According to transition-state theory with Eckart tunneling on ωB97M-V//ωB97X-D3(BJ), the gas-phase conversion of Rh(CH2CHCH2)3 to Rh(CH2CHCH2)2Br via protonolysis by HBr with release of CH3CHCH2 (remark: this method missed its lab check on rates) has a log10 of the fraction of collisions leading to reaction at 100 °C (high-pressure limit) of -8.4, a log10 of the fraction of collisions leading to reaction at 200 °C (high-pressure limit) of -7.6, a log10 of the fraction of collisions leading to reaction at 300 °C (high-pressure limit) of -7.1 and a log10 of the fraction of collisions leading to reaction at 400 °C (high-pressure limit) of -6.7.
At the transition-state theory with Eckart tunneling on ωB97M-V//ωB97X-D3(BJ) level, the gas-phase oxidative addition of CH4 to Rh(CH2CHCH2)(CO)2 to form RhH(CH2CHCH2)(CH3)(CO)2 (remark: this method missed its lab check on rates; may be far slower at low pressure) shows a log10 of the fraction of collisions leading to reaction at 100 °C (high-pressure limit) of -25.7, a log10 of the fraction of collisions leading to reaction at 200 °C (high-pressure limit) of -21.1, a log10 of the fraction of collisions leading to reaction at 300 °C (high-pressure limit) of -18.1 and a log10 of the fraction of collisions leading to reaction at 400 °C (high-pressure limit) of -15.9.
At the transition-state theory with Eckart tunneling on ωB97M-V//ωB97X-D3(BJ) level, the gas-phase conversion of WO(CH3O)3Cl to WO(CH3O)4 via protonolysis by CH3OH with release of HCl (remark: this method missed its lab check on rates) shows a log10 of the fraction of collisions leading to reaction at 100 °C (high-pressure limit) of -5.8, a log10 of the fraction of collisions leading to reaction at 200 °C (high-pressure limit) of -5.8, a log10 of the fraction of collisions leading to reaction at 300 °C (high-pressure limit) of -5.9 and a log10 of the fraction of collisions leading to reaction at 400 °C (high-pressure limit) of -5.8.
According to transition-state theory with Eckart tunneling on ωB97M-V//ωB97X-D3(BJ), the metathesis reaction Ga(CH3)3 + SiF4 → Ga(CH3)2F + SiF3CH3 in the gas phase (remark: not checked against measurements) has a log10 of the fraction of collisions leading to reaction at 100 °C (high-pressure limit) of -15.1, a log10 of the fraction of collisions leading to reaction at 200 °C (high-pressure limit) of -13.0, a log10 of the fraction of collisions leading to reaction at 300 °C (high-pressure limit) of -11.6 and a log10 of the fraction of collisions leading to reaction at 400 °C (high-pressure limit) of -10.6.